- amorphous HfO2 with a surface F density of 6.7 nm⁻², tricarbonyl(2,3-dimethylbutadiene)ruthenium adsorbed, 1.19 nm² cell, gas at 10 Pa: transition-state theory on ωB97M-V//r2SCAN+rVV10 (remark: not checked against measurements; one patch of a glass that a learned potential made; the slab has a lower form) log10(equilibrium coverage) of the molecularly adsorbed species at 250 °C, as a fraction of sites and with reactions neglected -4.4
- amorphous SiO2 with 4.1 OH per nm², GaCl3 adsorbed on a full inhibitor layer of (dimethylamino)trimethylsilane (bound by SiMe3(NMe2) + H* → SiC3H9* + C2H7N; 2.8 per nm²), 1.45 nm² cell, gas at 10 Pa: transition-state theory on optB88-vdW//r2SCAN+rVV10 (remark: not checked against measurements; one patch of a glass that a learned potential made; the slab has a lower form; with estimated vibrations) log10(equilibrium coverage) of the molecularly adsorbed species at 250 °C, as a fraction of sites and with reactions neglected -6.6
- bare W(110) surface, MoCl5 adsorbed on a full inhibitor layer of 1,2-ethanedithiol (bound by ethanedithiol → C2H5S2* + ½ H2; 3.4 per nm²), less one molecule per cell,, 1.48 nm² cell, gas at 10 Pa: transition-state theory on optB88-vdW//r2SCAN+rVV10 (remark: not checked against measurements; the inhibitors move aside, over an unknown barrier; with estimated vibrations) log10(equilibrium coverage) of the molecularly adsorbed species at 400 °C, as a fraction of sites and with reactions neglected 0.0
- TiN(111) with θ(O) = 1 at the next N sites and θ(H) = 1/3 on top of the O, bis(tert-butylimido)bis(dimethylamido)molybdenum adsorbed, 1.62 nm² cell, gas at 10 Pa: transition-state theory on r2SCAN+rVV10 (remark: not checked against measurements) log10(equilibrium coverage) of the molecularly adsorbed species at 250 °C, as a fraction of sites and with reactions neglected -3.2
- bare Cu(100) surface, bis(ethylcyclopentadienyl)ruthenium adsorbed on a full inhibitor layer of (dimethylamino)trimethylsilane (bound by SiMe3(NMe2) → SiC5H14N* + ½ H2; 2.0 per nm²), 1.01 nm² cell, gas at 10 Pa: transition-state theory on optB88-vdW//r2SCAN+rVV10 (remark: not checked against measurements; crowded by its periodic images; with estimated vibrations) log10(equilibrium coverage) of the molecularly adsorbed species at 250 °C, as a fraction of sites and with reactions neglected -5.1